Crystal; Space group; System; Functional; Computed widest gap near the Fermi level [eV]; Computed gap between filled and empty levels [eV]
Ba4AgAuO6; Cmcm; substitutional sulfur on the oxygen site (site 3 of 3), substituted fraction x = 1/12; HSE06; 3.200; 3.200